Simulation summary

At the DD-r2SCAN level, Hf-site Tc in monoclinic hafnium oxide (spin-polarized, total moment 0 μB at charge state -3 and 1 μB at charge state -4, not the lowest-energy structure but a metastable one at charge state -3) (remark: one charge is never the lowest (negative U); a lower electronic state was found; the host also self-traps holes; such barriers missed their lab check, and real ones can be far lower) shows an Eb (Marcus), hole capture, q = -4 of 2.41 eV.
According to r²SCAN, N at an interstitial site in silicon (M_tot = 0 μ_B at q = +1, M_tot = 1 μ_B at q = 0) (remark: other motions may carry the capture; the carrier changes its orbital on the way; such barriers missed their lab check, and real ones can be far lower) has a Marcus barrier for electron capture in charge state +1 of 0.39 eV.
According to DD-r2SCAN, Cu at an interstitial site in α-quartz silica [P3221, No. 154] (spin-polarized, total moment 1 μB at charge state 0 and 0 μB at charge state -1, not the lowest-energy structure but a metastable one at charge state -1) (remark: one charge is never the lowest (negative U); such barriers missed their lab check, and real ones can be far lower) has a Marcus barrier for electron capture in charge state 0 of 0.20 eV.